First-principles data

Compound, Space group, Case, Method, Result
molybdenum dinitride, P-6m2, -, DD-RSH-CAM with spin-orbit coupling, calculated band-gap energy 1.10 eV
Ni2FeTi3(PO4)6, R3, -, r2SCAN+U, modulus of rigidity 58 GPa; elastic modulus (E) 153 GPa
ordered Ge0.125Si0.875, P-43m, temperature: 300, Boltzmann equation in PBEsol, "directionally averaged lattice thermal conductivity κl at 300 K from the phonon BTE with PBEsol force constants 54.00 W m⁻¹ K⁻¹; lattice thermal conductivity along the least conductive direction at 300 K (BTE, PBEsol) 54.00 W m⁻¹ K⁻¹; ratio of highest to lowest directional lattice thermal conductivity at 300 K from the Boltzmann transport equation with PBEsol 1.00; average fractional linewidth Γ/ω at T = 300 K from the phonon BTE with PBEsol force constants 0.41 %; κC/(κP + κC) at T = 300 K (PBEsol phonon BTE) 0.45 %"
Ba2YPaO6, Fm-3m, -, r2SCAN meta-GGA, formation enthalpy -3.62 eV/atom
ZrMnPt6, P4/mmm, -, r2SCAN meta-GGA, width of the hyperbolic energy window 0.00 eV; CIELAB chroma C*ab 2; color coordinate L* 82; CIELAB a* 1; b* (yellowness/blueness) -1; minimum plasma frequency over polarization directions 4.00 eV
Nb6GaC4, Cmcm, -, r2SCAN meta-GGA, "plasma energy ħω_p (r2SCAN) 3.06 eV; r2SCAN resistivity of a square wire of width 8 nm at 300 K 63.0 μΩ·cm; r2SCAN electron-phonon resistivity at 77 K in the Ziman approximation 6.31 μΩ·cm; τ_Drude (300 K, r2SCAN) 9.2 fs; phonon-limited temperature coefficient of resistivity α (300 K) 0.417 % per K; ratio of the largest to the smallest principal resistivity calculated with r2SCAN 1.67"
CsLa2Ti2NbO10, P4mm, -, r2SCAN meta-GGA, bulk elastic modulus 94 GPa
Ta2NbB2, P4/mbm, (111) slab, r2SCAN meta-GGA, work function φ 4.51 eV
ordered Mg0.5Cd0.5Se, P-4m2, -, r2SCAN+rVV10, hydrostatic piezoelectric strain constant 0.0 pC/N; largest shear component of the piezoelectric tensor dij 10.7 pC/N; maximum thickness-shear electromechanical coupling coefficient k² 3.3 %; thin-film sensor figure of merit (FOM) under substrate clamping 3.7 GV/m
Na2Pd3Sn5, Pnma, gap: HSE06, "r2SCAN, with independent particles", absorber thickness for OD = 3 at λ = 193 nm 62 nm; film n at 193 nm 1.06; film k at 193 nm 1.82
Hf3Ni2Si3, Cmcm, -, r2SCAN meta-GGA, bulk elastic modulus 179 GPa
Fe2Ni3, C2/m, -, r2SCAN meta-GGA, calculated band-gap energy 0.00 eV
Ni19Ge12, C2, -, "r2SCAN, harmonic", "ω_max (r2SCAN) 326 cm^-1; ω_min at cell-doubling q-points (r2SCAN, negative if imaginary) 34 cm^-1; ratio of upper to lower edge energy of the lowest-energy phonon gap with the r2SCAN meta-GGA (taken as 1 if gapless) 1; 1D u_rms(Ge) at 0 K (r2SCAN) 0.041 Å; r2SCAN Ge-projected mean phonon frequency ⟨ω⟩ 173 cm^-1; mean force constant of Ge (r2SCAN) 151 N/m"
Ta2Be3Zn, R-3m, -, r2SCAN+rVV10, bulk elastic modulus 178 GPa
SrAu2GeS4, I222, -, r2SCAN+rVV10, bulk elastic modulus 36 GPa
FeCo5, Cmmm, (010) surface, r2SCAN meta-GGA, surface energy γ 2.60 J m⁻²